intermetallic FePt2Cu (space group I4/mmm) by r2SCAN + SOC => orbital moment μL of Fe for spins parallel to the c axis 0.080 μ_B, orbital moment μL of Pt for spins parallel to the c axis 0.065 μ_B, orbital moment μL of Cu for spins parallel to the c axis -0.002 μ_B, μ_orb of Fe (spins ∥ [110]) 0.070 μ_B, μ_orb of Pt (spins ∥ [110]) 0.073 μ_B, μ_orb of Cu (spins ∥ [110]) -0.002 μ_B
cobalt indium sulfide Co3In2S2 (space group R-3m) by r2SCAN + SOC => anisotropy constant K 0.018 MJ/m³, MAE 0.0042 meV per magnetic atom
C15H9NO3 (space group P2_1) by r2SCAN+rVV10 => ⟨q_Bader⟩(H) 0.07 e
sodium lead mercury chloride Na2PbHgCl6 (space group R3) by r2SCAN+rVV10 => Vzz at the Hg nucleus 3.10 ×10²¹ V/m², EFG asymmetry parameter η at the Hg site 0.00, size of the Hg NMR quadrupolar coupling CQ 29.0 MHz, highest pure quadrupole resonance frequency of mercury 14.5 MHz